Computed values

Hg5CdTe6 (C2), (001)-plane biaxial strain: +3%, cell clamped out of plane
functional: GLLB-SC
calculated bandgap: 1.28 eV